DFT results

Si(111), with one H on each top Si atom, then modified (added H: 6.9 per nm²), recoil ejection of SiH3 from the surface, recoil group: whole SiH₃, direction: outward normal, surface attachment: 1 Si-Si bond, depth of group's Si below highest atom: 0.68 Å, cell: 1.15 nm², temperature: 0 K by r²SCAN (remark: this method missed its lab check on differences between elements' cohesive energies) -> frozen-geometry removal energy E_rem of neutral SiH₃ 2.87 eV
(110)-oriented copper with 1.4 × 10¹⁴ chlorine atoms/cm² added to its bare surface, recoil ejection of Cl from the surface, topmost Cl, bonded to 2 Cu atoms of the slab, initial velocity along the outward normal, 0.72 nm² supercell, T = 0 K by r²SCAN+rVV10 on r²SCAN geometries (remark: the same calculation in r2SCAN missed its lab check on differences between elements' cohesive energies) -> ΔE for removal of neutral Cl to infinity (all atoms frozen) 3.86 eV
aminated monoclinic HfO2(001), with 3.8 bridging NH2 and 3.8 bridging OH per nm², recoil ejection of NH2 from the surface, kick along the outward normal to the group NH2 as a whole, which has 2 N-Hf bonds to the surface and whose N lies 0.82 Å below the highest atom, 1.06 nm² cell at 0 K by RPBE on r²SCAN geometries (remark: not checked against measurements) -> frozen-geometry removal energy E_rem of neutral NH₂ 4.40 eV
(2×1)-reconstructed Si₀.₅Ge₀.₅(100) surface with one H bonded to each dimer atom and 0.8 HCl per nm² added afterward, recoil ejection of Cl from the surface, outermost Cl coordinated to 1 Si of the surface, kicked straight out along the normal, lateral cell area 1.22 nm², 0 K by r²SCAN (remark: not checked against measurements) -> ΔE for removal of neutral Cl to infinity (all atoms frozen) 4.15 eV
amorphous SiO2 with 4.1 Si-CH3 per nm², recoil ejection of Si(CH3)2 from the surface, kick along the outward normal to the group Si(CH3)2 as a whole, which has 2 Si-O bonds to the surface and whose Si lies 2.64 Å below the highest atom, 1.45 nm² cell at 0 K by PBEsol on r²SCAN geometries (remark: not checked against measurements; a learned potential made the glass) -> frozen-geometry removal energy E_rem of neutral Si(CH₃)₂ 11.23 eV
β-Si3N4(0001) with 6.0 F and 6.0 NH per nm², recoil ejection of NH from the surface, kick 50° from the outward normal at a random open azimuth to the group NH as a whole, which has 2 N-Si bonds to the surface and whose N lies 1.32 Å below the highest atom, 1.50 nm² cell at 0 K by RPBE on r²SCAN geometries (remark: not checked against measurements) -> frozen-geometry removal energy E_rem of neutral NH 6.87 eV
initially bare TiN(100), then modified (N replaced by 3 F: 1.4 per nm²), recoil ejection of F from the surface, outermost F coordinated to 1 Ti of the surface, kicked straight out along the normal, lateral cell area 0.71 nm², 0 K by RPBE on r²SCAN geometries (remark: not checked against measurements) -> ΔE for removal of neutral F to infinity (all atoms frozen) 5.73 eV